Simulation summary

Q: What does r2SCAN+rVV10 on r2SCAN geometries give for an added Li atom in a-Ta3N5 (charge state +1, averaged over cells) (remark: not checked against measurements; a learned potential made the glass; a lower path may be missing)?
A: The diffusion barrier for 10 Å of travel starting at the global-minimum site is 2.15 eV.

Task: estimate the HSE06 on r2SCAN geometries result for an extra Zn atom in organosilicate glass (SiCOH) with one methyl group to each Si (charge state 0, averaged over cells) (remark: not checked against measurements; the glass is a bond-switching model; a lower path may be missing).
Answer: diffusion barrier for 10 Å of travel starting at the global-minimum site 1.41 eV

Task: estimate the r2SCAN+rVV10 on r2SCAN geometries result for an extra Ru atom in amorphous Hf2Si2O5N2 (charge +1, mean over cells) (remark: not checked against measurements; a learned potential made the glass; an electronic state is unsure; a lower path may be missing).
Answer: diffusion barrier for 10 Å of travel starting at the global-minimum site 2.58 eV

Task: estimate the PBEsol on r2SCAN geometries result for an added Li atom in a-Al2SiO5 (charge state +1, averaged over cells) (remark: not checked against measurements; a learned potential made the glass).
Answer: diffusion barrier for 10 Å of travel starting at the global-minimum site 1.39 eV

Task: estimate the HSE06 on r2SCAN geometries result for an extra K atom in porous organosilicate glass (SiCOH) with two methyl groups to three Si (charge +1, mean over cells) (remark: not checked against measurements; the glass is a bond-switching model).
Answer: diffusion barrier for 10 Å of travel starting at the global-minimum site 0.44 eV

Q: What does r2SCAN+rVV10 on r2SCAN geometries give for an added Ga atom in a-Al2O3 (charge state +1, averaged over cells) (remark: not checked against measurements; a learned potential made the glass; a lower path may be missing)?
A: The diffusion barrier for 10 Å of travel starting at the global-minimum site is 3.80 eV.

Q: What does DFT-r2SCAN give for interstitial Cu in a-SiN:H with 20 at.% H (charge state +1, averaged over cells) (remark: not checked against measurements; the glass is a bond-switching model; the guest binds to a flaw of the glass in some cells)?
A: The diffusion barrier for 10 Å of travel starting at the global-minimum site is 1.44 eV.

Q: What does DD-PBE0 on r2SCAN geometries give for an extra Mo atom in fluorosilicate glass (SiOF) with 7% F (charge state 0, averaged over cells) (remark: not checked against measurements; the glass is a bond-switching model; a saddle is unconfirmed)?
A: The diffusion barrier for 10 Å of travel starting at the global-minimum site is 2.50 eV.

Task: estimate the PBEsol on r2SCAN geometries result for an extra Ba atom in fluorosilicate glass (SiOF) with 7% F (charge state +2, averaged over cells) (remark: not checked against measurements; the glass is a bond-switching model).
Answer: diffusion barrier for 10 Å of travel starting at the global-minimum site 1.09 eV

Q: What does HSE06 on r2SCAN geometries give for an added La atom in a-Ta2O5 (charge state +3, averaged over cells) (remark: not checked against measurements; a learned potential made the glass; a lower path may be missing)?
A: The diffusion barrier for 10 Å of travel starting at the global-minimum site is 3.42 eV.

Q: What does PBEsol on r2SCAN geometries give for an added Ir atom in a-HfO2 (charge state +1, averaged over cells) (remark: not checked against measurements; a learned potential made the glass; a lower path may be missing)?
A: The diffusion barrier for 10 Å of travel starting at the global-minimum site is 3.71 eV.

Task: estimate the r2SCAN+rVV10 on r2SCAN geometries result for an extra Ru atom in phosphosilicate glass with one P to eight Si (charge state +1, averaged over cells) (remark: not checked against measurements; the glass is a bond-switching model).
Answer: diffusion barrier for 10 Å of travel starting at the global-minimum site 1.06 eV